Simulation summary

Crystal  Symmetry  Case  Functional  Remark  Result
CoPd3Ni4  P4/mmm  -  GGA-PBEsol  -  D(E) averaged from about 0.2 eV below to about 0.2 eV above E_F 1.411 states/eV per atom; degree of spin polarisation around E_F -71.85 %; Voigt–Reuss–Hill shear modulus 88.54 GPa; Young's modulus E in the Hill approximation 233.7 GPa; single-crystal elastic constant C11 352.6 GPa; single-crystal elastic constant C12 117.3 GPa
ZrSi2  Cmcm  uniaxially strained by -3% along [100]  r²SCAN  -  D(E) averaged from about 0.2 eV below to about 0.2 eV above E_F 0.215 states/eV per atom; strain energy 10.21 meV per atom; σ (uniaxial, tension positive) -6.450 GPa
BaSi2  P6/mmm  -2% equibiaxial strain in (11-20)  rSCAN  -  D(E) averaged from about 0.2 eV below to about 0.2 eV above E_F 0.564 states/eV per atom; average band velocity magnitude at E_F 5.817 10⁵ m/s
IrIn6  P4/mmm  external pressure of 4 GPa  WC  doubtful  D(E) averaged from about 0.2 eV below to about 0.2 eV above E_F 0.467 states/eV per atom
In2GeSTe2  P3m1  -  HSE  -  D(E) averaged from about 0.2 eV below to about 0.2 eV above E_F 0.108 states/eV per atom
BaCuAs2  Cmcm  -  MVS  -  D(E) averaged from about 0.2 eV below to about 0.2 eV above E_F 0.275 states/eV per atom
Y2PtAl  Amm2  -  AM05  -  D(E) averaged from about 0.2 eV below to about 0.2 eV above E_F 0.932 states/eV per atom; average band velocity magnitude at E_F 2.374 10⁵ m/s
VCo3Zn2  P4/mmm  -  r²SCAN  -  D(E) averaged from about 0.2 eV below to about 0.2 eV above E_F 0.508 states/eV per atom